First-principles data

Q: What does r²SCAN+rVV10 give for MgZnTeS (R3m)?
A: The cell volume per atom is 25.5 Å^3/atom.

Task: estimate the DFT (r2SCAN) result for hexagonal Ga<sub>9</sub>KNi<sub>2</sub> (P6/mmm).
Answer: E<sub>form</sub> -0.24 eV per atom

Task: estimate the Ziman's formula (on r²SCAN's electron-phonon coupling, with PBEsol's spin-orbit correction) result for Ac4N3 (R-3m).
Answer: (1/ρ)(dρ/dT) of the phonon-limited resistivity at 300 K in r2SCAN with any SOC correction 0.372 % per K

Task: estimate the DFT (r2SCAN) result for the (11-22) surface of hexagonal NSn<sub>3</sub>Zr<sub>5</sub> (P6<sub>3</sub>/mcm).
Answer: WF 3.77 eV

Task: estimate the B3LYP result for Cu2InBS4 (I-4).
Answer: theoretical VBM–CBM gap 2.52 eV

Task: estimate the r²SCAN+rVV10, harmonic result for orthorhombic CaS<sub>2</sub>Zn (Pmn2<sub>1</sub>).
Answer: square root of the one-axis MSD of zinc atoms at 298 K calculated with the r²SCAN functional 0.113 Å

Task: estimate the vdW-DF-cx result for monoclinic As<sub>3</sub>CuGe<sub>2</sub> (Cc).
Answer: net spin moment 0.00 μB per atom

Q: What does Boltzmann equation in r²SCAN, with Ge's mass set to 118.7 give for MgGe2O5 (Cmcm) (temperature: 300, grain: 20, mass of: Ge, mass: 118.7)?
A: The orientationally averaged lattice thermal conductivity κ<sub>lat</sub> with boundary scattering in 20 nm grains and the mass of one element changed (r²SCAN-BTE, T = 300 K) is 2.60 W m⁻¹ K⁻¹.

Q: What does r²SCAN+rVV10 give for orthorhombic GeHgS (Pmmn)?
A: The bulk modulus K is 25 GPa.

Q: What does DFT-PBEsol give for eta-Mn<sub>3</sub>N<sub>2</sub> (I4/mmm)?
A: The largest phonon-limited transport spin polarisation along any direction is 0.00 %, the magnitude of the mean phonon-limited current spin polarization is 0.00 % and the lowest principal resistivity ρ<sub>min</sub> at 300 K (phonon scattering only) is 45.90 micro-ohm cm.

Q: What does DFT (r2SCAN) give for rhombohedral AlGeTe (R-3m)?
A: The ρ is 4.32 g cm⁻³, the energy above the convex hull of competing phases is -37 meV atom⁻¹ and the cohesive energy is 3.60 eV per atom.

Q: What does r²SCAN+U give for triclinic F<sub>4</sub>NiSn (P-1) (temperature: 60) (remark: without scattering by spins)?
A: The maximum directional κ<sub>L</sub> at 60 K from the r2SCAN+U phonon Boltzmann transport equation is 8.13 W m⁻¹ K⁻¹, the directionally averaged isotopically pure lattice thermal conductivity κ<sub>lat</sub> at 60 K from the Boltzmann transport equation with r²SCAN+U is 6.57 W m⁻¹ K⁻¹, the κ<sub>ph</sub>,a (60 K, r2SCAN+U BTE) is 8.13 W m⁻¹ K⁻¹, the lattice thermal conductivity along the b axis at 60 K (BTE, r2SCAN+U) is 6.57 W m⁻¹ K⁻¹ and the phonon thermal conductivity in the c direction at 60 K from the BTE with r2SCAN+U force constants is 5.29 W m⁻¹ K⁻¹.

Q: What does DFT (r2SCAN) give for orthorhombic CaO<sub>7</sub>P<sub>2</sub>Pd (Imma)?
A: The net spin moment is 0.00 μB per atom.

Task: estimate the the Boltzmann equation for a metal (r²SCAN, scaled by Ziman's formula, with PBEsol's spin-orbit correction) result for ZrSnGe (Cmcm).
Answer: phonon contribution to the resistivity at 77 K from Ziman's formula with the r2SCAN functional and any spin-orbit coupling (SOC) correction 7.57 micro-ohm cm

Q: What does r²SCAN+U give for monoclinic Mn<sub>2</sub>O<sub>8</sub>Sn<sub>3</sub> (C2/m)?
A: The ρ is 5.83 g cm⁻³ and the energy above the convex hull of competing phases is 57 meV atom⁻¹.

Task: estimate the DFT-PBEsol result for trigonal LuO<sub>6</sub>SbSn (P312).
Answer: ρ 7.42 g cm⁻³ and energy above the convex hull of competing phases 29 meV atom⁻¹

Task: estimate the strained cells' stresses (r²SCAN+rVV10) result for monoclinic Cd<sub>2</sub>STe<sub>3</sub>Zn<sub>2</sub> (C2).
Answer: longitudinal elastic constant c<sub>l</sub> (input to AMSET) 78 GPa

Task: estimate the optB86b-vdW result for RhPd (R-3m).
Answer: net spin moment 0.00 μB per atom

Q: What does Boltzmann equation in r²SCAN give for tetragonal BeCdTe<sub>2</sub> (I-42d) (temperature: 300)?
A: The avg. lattice thermal conductivity (LTC) at 300 K with the r2SCAN meta-GGA is 6.4 W m⁻¹ K⁻¹, the lowest directional κ<sub>L</sub> at 300 K (r2SCAN, phonon BTE) is 5.86 W m⁻¹ K⁻¹, the ratio of largest to smallest principal lattice thermal conductivity at 300 K from the phonon Boltzmann equation at the r²SCAN level is 1.15, the mean relative phonon linewidth at 300 K (BTE, r2SCAN) is 0.83 % and the Wigner coherence term as a fraction of the total lattice thermal conductivity at 300 K (r2SCAN, Boltzmann transport) is 1.50 %.

Q: What does r²SCAN+rVV10 give for rhombohedral Bi<sub>2</sub>S<sub>2</sub>Te (R3m)?
A: The total (electronic + ionic) dielectric constant is 62.3.

Task: estimate the hybrid DFT (HSE06) result for LiHgCl3 (Pnma).
Answer: theoretical smallest direct band-gap energy E<sub>g</sub>,dir 4.02 eV

Task: estimate the DFT (r2SCAN) result for cubic FeLa<sub>6</sub>Sn<sub>2</sub> (Fm-3m).
Answer: degree of cancellation of the positive thermal expansivity contribution by negative-γ phonon modes at T = 300 K (r2SCAN meta-GGA) 1 %, r2SCAN full-QHA average linear CTE at 300 K 15.7 ppm/K and r2SCAN-estimated thermal pressure coefficient αK_T at high temperature 1.73 MPa/K

Q: What does r²SCAN+rVV10 give for scheelite-type AgO<sub>4</sub>Re?
A: The max. AOFM for longitudinal acoustic waves is 104.27 10⁻¹⁵ s³/kg, the maximum Brillouin figure of merit n⁷p²/(ρv) is 1753 10⁻⁹ m² s/kg, the pressure coefficient of the mean refractive index is 33.38 10⁻³ per GPa and the highest photoelastic stress coefficient is 27.33 per TPa.

Q: What does DFT (r2SCAN) give for galenobismutite (Bi<sub>2</sub>PbS<sub>4</sub>)?
A: The net spin moment is 0.00 μB per atom.